Computed values

When the reaction HF(g) → HF(surface, split or whole) on HF-adsorbed bixbyite In2O3(111) (6.8 HF/nm², initially bare) (surface unit cell of 1.78 nm²) is calculated with RPBE//r2SCAN+rVV10 (remark: not checked against measurements; a rebuilt layer, which a real surface needn't reach), the integral reaction energy at this coverage, averaged from zero coverage is -0.87 eV and the coverage-averaged reaction energy, 5.1 nm⁻² → this coverage is -0.86 eV. When O vacancy in amorphous In–Ga–Zn–O with a cation ratio In:Ga:Zn of 10:1:1 (number of atoms: 177, sample index: 3, Fermi level: CBM, reference: ½O2) is calculated with DFT (r2SCAN) (remark: a learned potential made the glass; not checked against measurements; corrected for the glass's own relaxation), the ΔEf(min) + ΔEm(long-range) for charge state +2 is 1.95 eV. When the reaction O-H* + SiH2(NHtBu)2 → O-SiH2(NHtBu)* + tBuNH2 (first ligand exchange) on OH-terminated α-cristobalite SiO2(101), 4.9 single SiOH/nm² (surface cell area 1.63 nm²) is calculated with ωB97M-V//r2SCAN+rVV10 (remark: r2SCAN+rVV10 missed its lab check on barriers), the barrier height referenced to the adsorbed state is 0.39 eV, the transition state energy with respect to the isolated reactants is -0.73 eV, the Eb,rev referenced to the adsorbed products is 0.96 eV and the maximum uphill energy along the full pathway through desorption, from any state to any later one is 0.52 eV. We ran scalar-relativistic Hartree-Fock on an isolated pair of neutral Ti and Nb atoms (lowest electronic state found, spin-unrestricted) (remark: unlike r2SCAN's) and found that its number of unpaired electrons (nα − nβ) at r = 1.4 Å is 3 and its number of unpaired electrons (nα − nβ) at r = 1.5 Å is 3. When orthorhombic CaPtIn2 [No. 63] (r2SCAN-relaxed structure, a < c < b) is calculated with PBEsol + Boltzmann transport with a constant mean free path (remark: not checked against measurements), the transverse orbital magnetoresistance Δρ/ρ at Bλ = 100 T nm (averaged over three axes) is 2.2 %, the transverse orbital magnetoresistance Δρ/ρ at Bλ = 1000 T nm (averaged over three axes) is 49 %, the longitudinal orbital magnetoresistance Δρ/ρ at Bℓ = 100 T nm, averaged over three axes is 0.95 % and the longitudinal orbital magnetoresistance Δρ/ρ at Bℓ = 1000 T nm, averaged over three axes is 21 %. When the gas-phase dissociative ionization e⁻ + C2F5CN → CF2CF2CN⁺ + F + 2 e⁻ (parent molecule: pentafluoropropionitrile) is calculated with PBE0-D3(BJ)//ωB97X-D3(BJ), the thermodynamic threshold (T = 0 K) is 14.60 eV. We ran DFT (r2SCAN) on C54 TiSi2 with W substituted on Ti sites at the (113) twin boundary (1 solute atom per 0.72 nm², axes chosen with a < b < c) (remark: not checked against measurements) and found that its E_seg at the most stable segregation site, relative to a substitutional site in bulk TiSi2 (negative if bound) is 0.02 eV. We ran binary-encounter-Bethe (BEB) theory on Hartree-Fock orbitals with an ωB97M-V threshold on gaseous MoCl2(NCMe) (name: (acetonitrile)dichloromolybdenum) (remark: not checked against measurements; Hartree-Fock's electronic state may differ from DFT's) and found that its σ_ion (total, electron impact, 10 eV) is 0.121 Å², its σ_ion (total, electron impact, 12 eV) is 0.416 Å², its σ_ion (total, electron impact, 15 eV) is 1.89 Å², its σ_ion (total, electron impact, 20 eV) is 5.53 Å², its σ_ion (total, electron impact, 30 eV) is 10.7 Å² and its σ_ion (total, electron impact, 50 eV) is 15.0 Å². When SiH(CH3)3_ads on iridium (111) is calculated with RPBE//rev-vdW-DF2 (remark: the same calculation in rev-vdW-DF2 missed its lab check), the E_ads (negative if bound) is 0.34 eV and the ΔEf (vs. CH4(g), SiH4(g), H2(g)) is 1.32 eV. We ran r2SCAN+rVV10//rev-vdW-DF2 on Mo(CH3)Cp2Cl adsorbed on Mo(110) (remark: the same calculation in rev-vdW-DF2 missed its lab check; some starts fell apart, so it may be short-lived) and found that its E_f (vs. Mo(s), CH4(g), HCl(g), H2(g)) is 7.48 eV. When the reaction Si-O + HF → Si-F + H-O of one molecule with one Si-O bond in Si30C10O55H30 model of organosilicate glass (SiCOH) with a methyl-to-silicon ratio of 1:3 (one representative site, d(Si–O) = 1.6 Å, ∠Si–O–Si = 164°, attacked Si bound to 4 O, leaving O to 2 Si) is calculated with PBE0-D3(BJ) on r2SCAN+rVV10 geometries (remark: the same calculation in r2SCAN+rVV10 missed its lab check on reaction energies; the glass is a bond-switching model), the reaction energy relative to the gas-phase molecule and the pristine glass (negative = exothermic) is 0.04 eV. When gaseous B(CF3)3 (name: tris(trifluoromethyl)borane) is calculated with ωB97M-V without VV10//ωB97X-D3(BJ), the permanent dipole moment (PDM) is 0.01 D. When a substitutional calcium dopant (Ca_C) in diamond (carbon) (q = -1, 1 unpaired spin, defect density 1e20 cm⁻³, without phonon-carrier scattering) is calculated with r2SCAN + T-matrix and Boltzmann transport (remark: this method missed its lab check on dopants that give free carriers; leaves out scattering by the defect's spin or reorientation), the relative decrease in lattice thermal conductivity κL at room temperature is 81 % and the defect-induced thermal resistivity at room temperature is 1.8 m K/kW. We ran harmonic transition-state theory on optB88-vdW//rev-vdW-DF2 on chlorine abstraction from CpTiCl3* by AlH3* to yield CpTiCl2* and AlH3Cl* on the Al-terminated (110) surface of γ-TiAl (remark: the same calculation in rev-vdW-DF2 missed its lab check on barriers; the path may rise further; only an estimate, as no saddle converged; further bonds break past the saddle) and found that its log10 of the forward rate constant in site⁻¹ s⁻¹ at 200 °C and unit coverages is 8.8, its log10 of the forward rate constant in site⁻¹ s⁻¹ at 300 °C and unit coverages is 9.4 and its log10 of the forward rate constant in site⁻¹ s⁻¹ at 400 °C and unit coverages is 9.8. We ran B3LYP-D4/C-PCM on the first transition state encountered when aqueous F⁻ breaks the Si-O bond of Si(OH)3-OSi(OH)3 (a cluster representing SiO2) (1 further explicit water, etchant at 1 mol/L, associative path; at this point: Si-F forms) and found that its internuclear distance of the scissile Si–O bond to the leaving group is 1.652 Å, its imaginary frequency magnitude is 157 cm⁻¹, its silicon–fluorine separation along the forming bond is 2.086 Å and its forming bond–leaving group bond angle is 85 degrees. We ran DFT (r2SCAN) on an O atom (bonded to 1 In, 2 Ga and 1 Zn at 1.85 to 2.32 Å) in amorphous mixed oxide of indium, gallium and zinc in the atomic proportions 4:2:3 (melt-quench model no. 1, without defects) (remark: such values missed their lab check; a learned potential made the glass) and found that its C_Q(¹⁷O) is 3.85 MHz and its electric field gradient asymmetry parameter is 0.56.